Relaxed structures from a DFT study of interstitial Ti at the perfect screw dislocation in Ge (Fd-3m)

They can include metastable forms and reference structures, such as a clean host or a free molecule. Learned potentials proposed many of the starting structures, and made any amorphous part.

The defect in the dipole's cell (Ge576Ti), relaxed in r2SCAN:
577
Lattice="21.2816 -19.7002 2.0054 20.7081 19.7002 -2.014 0 0 16.0607" pbc="T T T"
Ge 30.174 10.237 -1.016
Ge 27.844 9.45 -0.796
Ge 13.881 9.352 -0.701
Ge 25.521 6.19 -0.58
Ge 13.869 6.897 -0.646
Ge 16.196 10.201 -0.567
Ge 23.173 10.294 -0.575
Ge 25.49 13.591 -0.612
Ge 18.55 6.142 -0.489
Ge 20.863 6.989 -0.485
Ge 20.857 9.448 -0.522
Ge 16.199 12.66 -0.525
Ge 23.168 12.754 -0.514
Ge 18.511 13.509 -0.456
Ge 18.577 3.685 -0.349
Ge 18.503 15.966 -0.303
Ge 20.801 16.826 -0.294
Ge 14.181 -0.475 0.044
Ge 16.436 0.382 -0.041
Ge 40.83 0.411 0.01
Ge 20.728 19.282 -0.046
Ge 5.839 0.474 0.087
Ge 30.061 0.539 0.302
Ge 25.748 -3.663 0.394
Ge 14.107 -2.94 0.368
Ge 5.715 2.924 0.376
Ge 36.079 3.628 0.4
Ge 28.069 -2.822 0.549
Ge 33.767 2.762 0.524
Ge 8.048 3.674 0.633
Ge 11.824 -6.302 0.742
Ge 11.831 -3.881 0.663
Ge 8.046 6.153 0.738
Ge 30.468 -6.976 0.897
Ge 31.351 6.965 0.864
Ge 31.359 9.426 0.943
Ge 30.465 -9.441 0.968
Ge 10.358 9.427 1.032
Ge 9.472 -6.999 1.077
Ge 10.359 6.957 1.104
Ge 28.985 3.846 1.247
Ge 28.998 6.268 1.19
Ge 32.798 -6.213 1.251
Ge 12.701 10.183 1.261
Ge 26.68 10.284 1.262
Ge 26.678 12.752 1.336
Ge 32.812 -3.753 1.354
Ge 7.066 -2.775 1.439
Ge 12.751 2.798 1.409
Ge 15.052 6.106 1.41
Ge 24.349 7.027 1.43
Ge 24.348 9.481 1.41
Ge 22.036 6.176 1.527
Ge 17.372 6.942 1.497
Ge 17.368 9.401 1.455
Ge 19.683 10.246 1.491
Ge 19.675 12.703 1.543
Ge 15.02 13.476 1.471
Ge 21.988 13.549 1.525
Ge 4.752 -3.641 1.564
Ge 35.128 -2.944 1.618
Ge 26.699 2.927 1.558
Ge 15.068 3.645 1.554
Ge 10.751 -0.569 1.672
Ge 19.749 2.863 1.691
Ge 22.054 3.717 1.656
Ge 21.962 16.006 1.679
Ge 35.05 -0.491 1.909
Ge 26.621 0.464 1.878
Ge 17.518 -0.452 2.03
Ge 24.362 -0.391 1.979
Ge 2.3 0.442 1.994
Ge 12.967 0.369 1.963
Ge 19.81 0.409 1.971
Ge 37.35 0.377 2.005
Ge 6.974 -0.34 2.118
Ge 20.048 -16.834 2.275
Ge 22.352 -15.98 2.299
Ge 22.226 -3.696 2.291
Ge 17.581 -2.909 2.266
Ge 24.53 -2.837 2.324
Ge 22.324 -13.522 2.434
Ge 19.952 -6.999 2.436
Ge 22.266 -6.153 2.445
Ge 15.278 -3.757 2.377
Ge 37.269 2.827 2.353
Ge 4.547 3.745 2.391
Ge 17.66 -12.762 2.475
Ge 24.638 -12.681 2.512
Ge 17.648 -10.302 2.526
Ge 24.634 -10.22 2.546
Ge 19.966 -9.459 2.482
Ge 15.297 -6.214 2.52
Ge 15.34 -13.605 2.566
Ge 26.953 -6.919 2.623
Ge 10.624 -2.896 2.611
Ge 32.553 3.648 2.645
Ge 12.985 -9.5 2.731
Ge 26.951 -9.377 2.69
Ge 12.986 -7.05 2.738
Ge 29.299 -3.652 2.691
Ge 29.29 -6.123 2.834
Ge 9.201 3.009 2.766
Ge 32.547 6.116 2.794
Ge 30.088 0.598 2.91
Ge 9.104 0.598 3.049
Ge 30.177 10.266 3.008
Ge 8.301 -6.135 3.156
Ge 30.2 3.009 3.17
Ge 11.55 6.116 3.18
Ge 33.99 -7.066 3.267
Ge 8.316 -3.659 3.281
Ge 31.627 -2.948 3.344
Ge 11.552 3.644 3.319
Ge 27.838 7.036 3.251
Ge 13.868 9.4 3.321
Ge 27.843 9.489 3.254
Ge 25.511 6.231 3.431
Ge 13.873 6.933 3.376
Ge 16.194 10.214 3.447
Ge 23.177 10.279 3.442
Ge 25.492 13.57 3.393
Ge 25.513 3.785 3.534
Ge 18.547 6.133 3.527
Ge 20.863 6.979 3.529
Ge 20.859 9.438 3.493
Ge 16.187 12.673 3.49
Ge 23.171 12.738 3.5
Ge 36.288 -3.767 3.623
Ge 3.555 -2.838 3.64
Ge 16.259 2.819 3.618
Ge 18.501 13.519 3.56
Ge 38.596 -2.911 3.718
Ge 23.219 2.909 3.685
Ge 18.57 3.673 3.665
Ge 18.473 15.978 3.707
Ge 20.78 16.83 3.72
Ge 27.95 -0.315 3.829
Ge 38.558 -0.453 3.959
Ge 3.383 -0.392 3.992
Ge 20.977 -0.413 4.001
Ge 16.298 0.373 3.988
Ge 33.998 0.372 4.008
Ge 40.854 0.405 4.004
Ge 23.252 0.455 3.958
Ge 20.701 19.283 4.004
Ge 13.982 -0.49 4.099
Ge 5.64 0.461 4.071
Ge 31.791 -0.622 4.173
Ge 23.526 -16.804 4.28
Ge 18.872 -16.023 4.319
Ge 18.746 -3.73 4.29
Ge 21.044 -2.869 4.254
Ge 18.787 -6.187 4.436
Ge 25.73 -3.631 4.399
Ge 14.109 -2.938 4.385
Ge 5.715 2.925 4.394
Ge 36.079 3.647 4.423
Ge 18.838 -13.563 4.461
Ge 25.809 -13.497 4.524
Ge 21.154 -12.716 4.452
Ge 21.142 -10.255 4.493
Ge 16.48 -9.488 4.55
Ge 23.461 -9.411 4.537
Ge 16.473 -7.029 4.516
Ge 23.45 -6.948 4.481
Ge 28.039 -2.739 4.514
Ge 33.761 2.803 4.55
Ge 14.169 -12.785 4.621
Ge 25.77 -6.098 4.58
Ge 11.778 -3.689 4.641
Ge 28.13 -12.681 4.701
Ge 14.165 -10.33 4.689
Ge 28.129 -10.223 4.717
Ge 11.781 -6.168 4.745
Ge 7.993 3.863 4.689
Ge 8.003 6.284 4.769
Ge 30.449 -6.963 4.93
Ge 31.359 6.961 4.868
Ge 30.454 -9.431 4.988
Ge 10.366 9.435 5.042
Ge 31.359 9.424 4.953
Ge 9.468 -6.969 5.105
Ge 10.358 6.972 5.109
Ge 29.034 6.188 5.207
Ge 32.814 -6.313 5.262
Ge 32.85 -3.889 5.311
Ge 29.024 3.728 5.26
Ge 12.693 10.22 5.304
Ge 26.665 10.305 5.295
Ge 7.08 -2.818 5.422
Ge 15.051 6.091 5.419
Ge 24.346 9.475 5.436
Ge 26.663 12.762 5.367
Ge 12.762 2.761 5.455
Ge 26.682 3.005 5.538
Ge 22.032 6.177 5.546
Ge 17.371 6.938 5.512
Ge 24.347 7.018 5.461
Ge 17.367 9.4 5.467
Ge 19.686 10.244 5.502
Ge 15.019 13.489 5.494
Ge 21.996 13.551 5.534
Ge 4.766 -3.667 5.568
Ge 35.123 -2.936 5.636
Ge 15.078 3.624 5.572
Ge 19.68 12.704 5.551
Ge 9.072 0.552 5.691
Ge 19.746 2.863 5.706
Ge 22.05 3.72 5.676
Ge 21.967 16.012 5.682
Ge 26.747 0.581 5.763
Ge 35.186 -0.476 5.942
Ge 17.528 -0.455 5.997
Ge 6.859 -0.389 5.982
Ge 24.466 -0.355 5.968
Ge 19.809 0.408 5.962
Ge 37.447 0.376 6.019
Ge 12.849 0.325 6.129
Ge 2.293 0.439 6.065
Ge 20.053 -16.84 6.287
Ge 22.358 -15.989 6.311
Ge 22.21 -3.679 6.296
Ge 17.581 -2.909 6.278
Ge 24.507 -2.808 6.316
Ge 22.33 -13.529 6.448
Ge 15.278 -3.76 6.398
Ge 37.281 2.821 6.36
Ge 4.543 3.745 6.404
Ge 17.662 -12.752 6.493
Ge 24.645 -12.684 6.529
Ge 17.653 -10.292 6.544
Ge 19.971 -9.449 6.502
Ge 19.959 -6.989 6.457
Ge 15.3 -6.217 6.527
Ge 22.275 -6.139 6.464
Ge 15.344 -13.592 6.592
Ge 24.634 -10.223 6.561
Ge 26.947 -6.938 6.631
Ge 29.223 -3.615 6.646
Ge 9.202 2.876 6.633
Ge 12.981 -9.494 6.715
Ge 26.961 -9.407 6.701
Ge 12.979 -7.035 6.702
Ge 32.539 3.657 6.678
Ge 10.628 -3.023 6.777
Ge 31.718 -0.575 6.75
Ge 32.531 6.126 6.815
Ge 29.259 -6.099 6.872
Ge 30.175 10.244 7.024
Ge 10.722 -0.613 7.064
Ge 8.281 -6.131 7.187
Ge 31.616 -3.01 7.227
Ge 11.53 6.112 7.185
Ge 27.841 7.011 7.247
Ge 33.976 -7.017 7.338
Ge 8.28 -3.661 7.333
Ge 30.199 2.981 7.268
Ge 11.512 3.637 7.302
Ge 13.876 9.365 7.32
Ge 27.843 9.466 7.255
Ge 13.868 6.906 7.379
Ge 25.493 13.586 7.424
Ge 18.554 6.141 7.544
Ge 25.518 6.202 7.458
Ge 20.868 6.986 7.55
Ge 20.86 9.445 7.511
Ge 16.193 10.21 7.458
Ge 23.178 10.288 7.462
Ge 16.194 12.671 7.5
Ge 23.171 12.748 7.519
Ge 36.277 -3.755 7.645
Ge 3.573 -2.842 7.64
Ge 16.279 2.826 7.644
Ge 25.527 3.748 7.586
Ge 18.508 13.512 7.569
Ge 38.583 -2.904 7.743
Ge 23.22 2.902 7.699
Ge 18.583 3.683 7.685
Ge 18.485 15.971 7.71
Ge 20.789 16.827 7.725
Ge 27.733 -0.255 7.845
Ge 33.811 0.322 7.863
Ge 23.269 0.447 7.95
Ge 38.52 -0.451 8.026
Ge 3.526 -0.392 8.013
Ge 20.971 -0.414 8.003
Ge 16.443 0.38 7.995
Ge 40.807 0.409 8.045
Ge 30.051 0.661 8.022
Ge 20.719 19.282 7.982
Ge 14.186 -0.475 8.079
Ge 5.842 0.474 8.119
Ge 23.518 -16.802 8.306
Ge 18.876 -16.018 8.329
Ge 18.749 -3.724 8.309
Ge 21.052 -2.868 8.281
Ge 25.633 -3.649 8.389
Ge 14.113 -2.939 8.402
Ge 27.848 -2.637 8.44
Ge 5.717 2.923 8.407
Ge 36.067 3.618 8.423
Ge 18.843 -13.56 8.473
Ge 25.813 -13.496 8.548
Ge 21.157 -12.714 8.463
Ge 21.147 -10.254 8.508
Ge 16.465 -7.028 8.533
Ge 23.455 -6.944 8.501
Ge 18.779 -6.183 8.452
Ge 33.747 2.752 8.543
Ge 14.154 -12.769 8.639
Ge 16.474 -9.487 8.567
Ge 23.465 -9.407 8.553
Ge 25.785 -6.111 8.602
Ge 14.149 -10.303 8.702
Ge 11.835 -3.879 8.698
Ge 8.049 3.675 8.662
Ge 28.125 -12.657 8.768
Ge 28.131 -10.202 8.762
Ge 11.826 -6.299 8.776
Ge 8.048 6.156 8.767
Ge 30.455 -6.961 8.94
Ge 31.353 6.952 8.903
Ge 30.467 -9.431 8.997
Ti 30.097 -1.689 9.015
Ge 31.359 9.417 8.978
Ge 9.474 -6.994 9.113
Ge 10.363 6.957 9.129
Ge 10.364 9.424 9.055
Ge 29.008 6.23 9.237
Ge 32.76 -6.13 9.284
Ge 28.996 3.795 9.308
Ge 12.699 10.205 9.275
Ge 26.68 10.281 9.312
Ge 12.751 2.8 9.438
Ge 15.052 6.106 9.432
Ge 26.678 12.751 9.378
Ge 32.764 -3.636 9.481
Ge 7.067 -2.776 9.47
Ge 17.371 6.945 9.525
Ge 24.355 7.014 9.481
Ge 17.366 9.404 9.481
Ge 24.351 9.473 9.451
Ge 19.682 10.247 9.519
Ge 15.022 13.494 9.495
Ge 4.754 -3.644 9.596
Ge 26.695 2.921 9.595
Ge 15.07 3.645 9.581
Ge 22.039 6.172 9.564
Ge 19.674 12.705 9.568
Ge 21.987 13.549 9.552
Ge 35.111 -2.913 9.659
Ge 10.752 -0.569 9.705
Ge 19.756 2.86 9.727
Ge 22.062 3.713 9.699
Ge 21.956 16.006 9.7
Ge 34.934 -0.471 9.937
Ge 26.668 0.464 9.932
Ge 24.394 -0.374 10.009
Ge 2.293 0.442 10.021
Ge 12.968 0.37 9.993
Ge 19.832 0.406 10.007
Ge 37.272 0.38 10.03
Ge 17.533 -0.453 10.064
Ge 6.977 -0.34 10.148
Ge 20.041 -16.835 10.308
Ge 22.348 -15.979 10.329
Ge 22.227 -3.692 10.326
Ge 17.589 -2.91 10.304
Ge 15.283 -3.757 10.412
Ge 24.529 -2.823 10.384
Ge 37.248 2.827 10.387
Ge 4.546 3.745 10.419
Ge 22.326 -13.518 10.465
Ge 17.653 -12.768 10.505
Ge 24.641 -12.673 10.542
Ge 19.964 -9.46 10.514
Ge 19.952 -7 10.467
Ge 22.266 -6.15 10.482
Ge 15.331 -13.614 10.594
Ge 17.645 -10.306 10.557
Ge 24.645 -10.208 10.577
Ge 15.298 -6.215 10.552
Ge 10.624 -2.896 10.644
Ge 26.966 -9.354 10.72
Ge 26.988 -6.887 10.671
Ge 32.516 3.561 10.675
Ge 12.984 -9.506 10.764
Ge 12.986 -7.053 10.77
Ge 29.523 -3.644 10.798
Ge 9.2 3.01 10.796
Ge 32.527 6.048 10.823
Ge 29.343 -6.1 10.905
Ge 30.074 0.238 11.022
Ge 30.176 10.253 11.043
Ge 9.104 0.599 11.08
Ge 30.191 2.732 11.15
Ge 8.301 -6.135 11.192
Ge 11.55 6.116 11.208
Ge 33.988 -7.035 11.283
Ge 8.316 -3.659 11.314
Ge 11.551 3.646 11.348
Ge 27.851 6.992 11.301
Ge 13.87 9.399 11.335
Ge 27.849 9.458 11.294
Ge 13.874 6.934 11.395
Ge 25.487 13.574 11.425
Ge 25.521 6.195 11.482
Ge 20.855 9.439 11.523
Ge 16.193 10.218 11.472
Ge 23.173 10.28 11.475
Ge 16.19 12.676 11.512
Ge 23.167 12.74 11.53
Ge 31.706 -2.914 11.648
Ge 16.259 2.819 11.648
Ge 25.534 3.738 11.605
Ge 18.544 6.133 11.556
Ge 20.86 6.979 11.561
Ge 18.503 13.521 11.585
Ge 36.298 -3.748 11.654
Ge 38.603 -2.903 11.741
Ge 3.55 -2.837 11.664
Ge 23.227 2.896 11.729
Ge 18.571 3.673 11.695
Ge 18.483 15.98 11.729
Ge 20.786 16.832 11.745
Ge 3.382 -0.392 12.017
Ge 20.999 -0.42 12.041
Ge 27.906 -0.393 11.959
Ge 38.528 -0.446 11.975
Ge 16.301 0.372 12.016
Ge 23.283 0.441 12.007
Ge 40.833 0.408 12.024
Ge 20.699 19.286 12.02
Ge 13.983 -0.49 12.128
Ge 33.926 0.354 12.103
Ge 5.639 0.461 12.098
Ge 23.524 -16.804 12.308
Ge 18.857 -16.027 12.349
Ge 18.757 -3.734 12.329
Ge 21.061 -2.875 12.303
Ge 25.762 -3.662 12.434
Ge 14.108 -2.939 12.416
Ge 5.713 2.925 12.422
Ge 18.831 -13.568 12.491
Ge 21.147 -12.722 12.482
Ge 21.138 -10.263 12.523
Ge 16.469 -7.039 12.546
Ge 23.446 -6.963 12.514
Ge 18.784 -6.193 12.468
Ge 36.061 3.642 12.461
Ge 25.81 -13.496 12.553
Ge 16.47 -9.501 12.581
Ge 23.456 -9.421 12.567
Ge 25.761 -6.119 12.619
Ge 28.084 -2.827 12.554
Ge 31.739 -0.584 12.576
Ge 33.745 2.787 12.603
Ge 14.148 -12.818 12.652
Ge 28.131 -12.68 12.729
Ge 14.154 -10.356 12.719
Ge 28.137 -10.221 12.746
Ge 11.777 -3.693 12.673
Ge 7.991 3.862 12.718
Ge 11.78 -6.174 12.777
Ge 8.002 6.282 12.798
Ge 31.353 6.915 12.897
Ge 30.472 -9.453 13.021
Ge 30.487 -6.998 12.963
Ge 31.354 9.389 12.982
Ge 9.467 -6.978 13.138
Ge 10.359 6.962 13.143
Ge 10.374 9.42 13.079
Ge 29.05 6.069 13.232
Ge 32.849 -6.321 13.304
Ge 29.063 3.563 13.285
Ge 12.709 10.185 13.332
Ge 26.663 10.303 13.319
Ge 15.047 6.094 13.446
Ge 26.661 12.762 13.394
Ge 32.979 -3.915 13.482
Ge 7.075 -2.817 13.451
Ge 12.759 2.763 13.484
Ge 17.367 6.939 13.54
Ge 24.346 7.012 13.492
Ge 17.364 9.401 13.494
Ge 24.344 9.471 13.465
Ge 19.682 10.247 13.531
Ge 15.034 13.478 13.527
Ge 4.758 -3.664 13.597
Ge 26.709 2.892 13.609
Ge 15.074 3.626 13.599
Ge 22.031 6.174 13.577
Ge 19.676 12.707 13.58
Ge 21.992 13.556 13.563
Ge 35.204 -2.933 13.709
Ge 9.069 0.552 13.721
Ge 19.745 2.861 13.738
Ge 22.05 3.716 13.709
Ge 21.965 16.015 13.712
Ge 26.765 0.445 13.941
Ge 17.528 -0.457 14.026
Ge 35.201 -0.467 13.993
Ge 6.855 -0.388 14.011
Ge 24.463 -0.397 14.042
Ge 19.81 0.404 13.99
Ge 2.292 0.44 14.087
Ge 37.455 0.382 14.057
Ge 12.846 0.326 14.156
Ge 20.046 -16.839 14.315
Ge 22.353 -15.991 14.339
Ge 22.247 -3.693 14.341
Ge 17.579 -2.912 14.309
Ge 15.277 -3.765 14.428
Ge 24.561 -2.844 14.379
Ge 37.282 2.825 14.393
Ge 4.542 3.743 14.432
Ge 22.328 -13.532 14.477
Ge 17.655 -12.757 14.524
Ge 19.966 -9.455 14.531
Ge 19.955 -6.996 14.487
Ge 22.27 -6.151 14.495
Ge 15.338 -13.6 14.625
Ge 24.643 -12.689 14.557
Ge 17.648 -10.298 14.574
Ge 24.634 -10.23 14.59
Ge 15.295 -6.224 14.557
Ge 12.973 -9.512 14.744
Ge 26.961 -9.415 14.729
Ge 12.975 -7.049 14.732
Ge 26.955 -6.95 14.664
Ge 29.279 -3.669 14.708
Ge 9.2 2.876 14.664
Ge 32.507 3.62 14.732
Ge 10.623 -3.024 14.805
Ge 29.282 -6.135 14.878
Ge 32.525 6.096 14.852
Ge 10.72 -0.614 15.091
Ge 31.785 -0.641 15.13
Ge 8.279 -6.132 15.215
Ge 11.529 6.109 15.222
Ge 27.845 6.99 15.242
Ge 31.641 -3.055 15.319
Ge 11.51 3.635 15.336
Ge 34.005 -7.067 15.362
Ge 8.275 -3.661 15.361
Ge 30.191 2.844 15.366
Ge 25.533 3.733 15.606
Ge 36.344 -3.767 15.695
Ge 3.57 -2.838 15.671
Ge 16.273 2.829 15.672
Ge 23.222 2.892 15.729
Ge 38.629 -2.907 15.785
Ge 38.556 -0.453 16.046
Ge 3.522 -0.389 16.04
Ge 20.952 -0.421 16.038
Ge 27.845 -0.398 16.042
Ge 33.9 0.323 15.977
Ge 23.244 0.436 15.984
Ge 23.517 -16.802 16.333
Ge 18.75 -3.728 16.337
Ge 21.056 -2.875 16.306
Ge 18.876 -16.017 16.361
Ge 18.842 -13.561 16.502
Ge 21.156 -12.718 16.492
Ge 21.143 -10.26 16.536
Ge 23.45 -6.959 16.528
Ge 18.776 -6.188 16.482
Ge 25.811 -13.499 16.578
Ge 16.47 -9.493 16.597
Ge 23.46 -9.418 16.58
Ge 16.462 -7.033 16.563
Ge 25.77 -6.123 16.624
Ge 14.147 -12.782 16.672
Ge 14.144 -10.313 16.733
Ge 28.124 -12.663 16.797
Ge 28.128 -10.211 16.792
